Task: estimate the HSE06 result for silver on the magnesium site in rock-salt MgO (charge 0, spin 1/2, about D4h symmetry, nucleus: Ag with 6 O at 2.14 to 2.26 Å, part of the defect and with the most spin) (remark: transition-metal guests' couplings missed their lab check; the orbital term is left out, and may be large).
Answer: ¹⁰⁷Ag HFC tensor eigenvalue with the smallest absolute value 24.8 MHz, ¹⁰⁷Ag A-tensor principal component (second largest in magnitude) 133 MHz, ¹⁰⁷Ag HFC tensor eigenvalue with the largest absolute value 133 MHz and core-polarisation contribution to the isotropic ¹⁰⁷Ag hyperfine constant 20.7 MHz